PBEsol run on Lu2Rh3Ge (R-3m, #166) finished: superconducting coherence length in the clean limit = 317 nm, twice the first moment of the Eliashberg function α²F(ω) = 122 meV², relative spread of the superconducting gap Δ_k across the Fermi surface = 57 %, London penetration depth λ_L in the clean limit = 55 nm, logarithmic average phonon frequency ω_log = 12.5 meV
HSE06+D3 run on YSbBr6 (C2, #5) finished: computed E_g (direct) = 3.84 eV, mass density = 4.33 g/cm^3, decomposition energy ΔE_d (compound minus competing phases) = 22 meV/atom
rev-vdW-DF2 run on Y2Se3Br (Immm, #71) finished: mass density = 4.91 g/cm^3
r2SCAN run on Ca4Ga3Si5 (P-6m2) finished: reflectance at 555 nm = 32 %, daylight transmittance at a film thickness of 10 nm = 47 %, absolute reflectance anisotropy between polarizations at 555 nm = 11 points